First-principles data

At the RPBE ΔSCF on r²SCAN+rVV10 geometries level, a surface W atom (bonded to 10 W, and to C of the adsorbate; 0.1 Å above the adsorbate-free surface's top heavy atom; one of 3 alike) beside the adsorbed product of the step Co(C5H5)(CO)* → Co(C5H5)* + CO* (earlier: CoCp(CO)2 dissociates at its bond to CO) on bare W(110) (coverage 0.88 per nm²) (remark: its lab check passed, but had no case like this; the product may have lower forms) shows a W 4f7/2 binding energy (referenced to the Fermi level, calibrated to one measured line) of 31.20 eV and a W 4f7/2 chemical shift referenced to the substrate's own W 4f7/2 line of -0.19 eV. According to r²SCAN ΔSCF on r²SCAN+rVV10 geometries, a W atom (in F3W; bonded to 3 F, and to 3 N of the surface) of the adsorbed product of the step WF5* → WF4* + F* (earlier: WF6 dissociates at its bond to F) on pristine (0001) facet of β-phase Si3N4 (areal coverage of 0.67 per square nanometer) (remark: its lab check passed, but had no case like this; the surface is metastable, as it has a lower form; its calibration, in a metal, may not carry over; the product may have lower forms; less sure, as electrons probably drifted into a level that the hole pulls down; less sure for a transition metal in a compound) has a W 4f7/2 core-level binding energy (CLBE, from the surface's pre-adsorption vacuum level, aligned to one measured peak) of 40.86 eV. According to PBEsol ΔSCF on r²SCAN+rVV10 geometries, a W atom (in F5W; bonded to 5 F, and to Co of the surface) of the adsorbed product of the step WF6 → WF5* + F* on pristine cobalt (0001) substrate (areal coverage of 1.19 per square nanometer) (remark: its lab check passed, but had no case like this; its calibration, in a metal, may not carry over; the product may have lower forms; about the mean of a spin-split line; less sure for a transition metal in a compound) has a W 4f7/2 binding energy (referenced to the Fermi level, calibrated to one measured line) of 33.66 eV.